formula  symmetry  system  experiment  theory  remark  result
indium gallium aluminum nitride (In3Ga2AlN6)  Cm, monoclinic  under uniaxial strain of -1% in the [001] direction  -  SevenNet-0 (machine-learned potential)  -  elastic strain energy 0.713 meV/atom; σ (uniaxial, tension positive) -1.666 GPa
PtAgCuAl  Pmmm  -  -  PET-OMat-S (machine-learned potential)  -  Hill-averaged shear modulus G_H 40.86 GPa; VRH-averaged elastic modulus E 112.1 GPa
In3B3N4P2  P3m1  -  -  rev-vdW-DF2  -  crystallographic density D_x 5.079 g/cc; mean distance to the closest neighbouring atom 2.032 Å; a-axis lattice constant 2.936 Å; c lattice constant 21.68 Å; mean first-shell distance at the In site 2.222 Å
tantalum niobium sulfide (TaNb3S8)  P2/m, monoclinic  ε_biax = +0.75% in the (001) plane  -  DFT (PBEsol)  -  V/N 19.0 Å3/atom
Mn2Co3Ni3 intermetallic  P4mm, tetragonal  -  -  DFT (PBE)  -  density of states N(E) averaged over approximately E_F ± 0.2 eV 1.404 states/eV per atom; spin polarization ratio near the Fermi energy 11.97 %; largest local magnetic moment (spin contribution) 2.797 μB
TaNbMoP3  R3  -1.6% biaxial strain in the (10-10) plane  -  SevenNet-0 (machine-learned potential)  -  elastic strain energy 7.519 meV/atom; half-trace of the in-plane stress tensor (compression negative) -4.759 GPa
PrTiO2S  P4/mmm, tetragonal  -  -  DFT (PBE)  not the ground state  a-axis lattice constant 3.979 Å; c lattice constant 4.797 Å; crystallographic density D_x 5.528 g/cc; mean distance to the closest neighbouring atom 2.236 Å
calcium titanium tin oxide (Ca2TiSnO6)  P4/mmm, tetragonal  -  -  r2SCAN meta-GGA  -  calculated energy gap 2.19 eV
silicon  -  -  bulk modulus = 97.6 GPa  DFT (PBE)  -  incompressibility 89 GPa
ZrCuInBi intermetallic  P4/nmm, tetragonal  ε_biax = -1% in the (001) plane  -  MACE-MPA-0 (machine-learned potential)  -  elastic strain energy 1.879 meV/atom; half-trace of the in-plane stress tensor (compression negative) -1.430 GPa
MoRhIr2 intermetallic  P3m1, trigonal  -  -  SevenNet-0 (machine-learned potential)  -  V/N 14.8 Å3/atom
zirconium aluminum carbide (Zr3Al3C5)  P6_3/mmc, hexagonal  -  -  revPBE  -  density of states N(E) averaged over approximately E_F ± 0.4 eV 0.094 states/eV per atom
barium zirconium niobium oxide (Ba3ZrNb2O9)  P4/mmm, tetragonal  -  -  MACE-MPA-0 (machine-learned potential)  -  minimum optical phonon frequency ω_min at the Γ point (imaginary modes negative) 60.11 cm^-1
NiCoAl2  R3m  -  -  PET-OMat-S (machine-learned potential)  -  Hill-averaged shear modulus G_H 56.08 GPa; VRH-averaged elastic modulus E 147.1 GPa; elastic stiffness constant C11 186.3 GPa; elastic stiffness constant C12 112.2 GPa; elastic stiffness constant C13 68.34 GPa; elastic stiffness constant C33 308.7 GPa
Nb3Mo3PtAl intermetallic  R3, rhombohedral  -  -  SevenNet-l3i5 (machine-learned potential)  -  incompressibility 206 GPa
Mg2SnGeO6  R3  -  -  MACE-MPA-0+D3(BJ) (machine-learned potential)  -  elastic stiffness constant C44 102.9 GPa